Formula	Space group	System	Theory	Remark	Result
In2S3	Cc	(010) surface, outermost layer InS2, subsurface InS, from the bulk band edges	r²SCAN+rVV10	-	ionization potential (IP) 6.02 eV
AlN	P63mc	Li migration by the interstitial mechanism, wurtzite, charge +1	DFT (r2SCAN)	-	migration barrier height along [0 0 1] 1.44 eV; upper bound for the barrier height of long-range 3-D migration 1.79 eV
α-Al2O3	R-3c	C dopant on an Al site neighboring a vacant Al site	DFT (r2SCAN)	C_Al–v_Al(-5) may not be converged; the host may rearrange around C_Al–v_Al(-7); C_Al–v_Al(-7) may not be converged	(5−/7−) level relative to the valence band maximum 6.31 eV
CaGa2O4	Pna21	Li on Ca's site, site 4a at 0.18 0.49 0.05	r²SCAN with HSE06 band edges	-	no. of unpaired e⁻ (charge +3) 0.00; no. of unpaired e⁻ (charge 0) 1; no. of unpaired e⁻ (charge -1) 0.00
Ca5Si2O8(CO3)	P21/c	N on O's site, site 4e at 0.26 0.7 0.21	r²SCAN with HSE06 band edges	further charges may be stable	no. of unpaired e⁻ (charge 0) 1; no. of unpaired e⁻ (charge -1) 0.00
Y2O2(CN2)	P6_3/mmc	(10-10) surface, outermost layer a half layer of CN2, subsurface YO, from the bulk band edges	hybrid DFT (HSE06)	-	ionization potential (IP) 6.67 eV
Pb(OH)I	Pnma	C on O's site, in equilibrium with the phases into which the crystal would decompose	r²SCAN with HSE06 band edges	further charges may be stable	midgap formation energy 5.20 eV
MnAsTe4	P2/m	-	r²SCAN+rVV10	-	formation energy -0.15 eV atom⁻¹
zircon-type LaVO4	-	F dopant on an O site, optimal growth conditions for forming the defect	r²SCAN with HSE06 band edges	-	defect formation energy at the valence band maximum (q = +1) -2.37 eV; defect formation energy at the valence band maximum (q = 0) 1.06 eV
alpha-LiAlSi2O6	-	Ni dopant on a Li site, optimal growth conditions for forming the defect	r²SCAN with HSE06 band edges	further charges may be stable	defect formation energy at the valence band maximum (q = +3) -2.35 eV; defect formation energy at the valence band maximum (q = +2) -2.99 eV; defect formation energy at the valence band maximum (q = +1) -2.69 eV; defect formation energy at the valence band maximum (q = 0) 1.87 eV; defect formation energy at the valence band maximum (q = -1) 8.00 eV; defect formation energy at the valence band maximum (q = -2) 14.46 eV
MgCdTeSe	R3m	vacant Cd site	hybrid DFT (HSE06)	further charges may be stable	(2+/1−) level relative to the valence band maximum 0.23 eV; (2+/1−) level's depth below the conduction band minimum 1.60 eV; (1−/2−) level relative to the valence band maximum 0.87 eV; (1−/2−) level's depth below the conduction band minimum 0.96 eV
GaVO4	I-4	(112) surface, ending in O over 2 O, from the bulk band edges	hybrid DFT (HSE06)	-	electron affinity 4.76 eV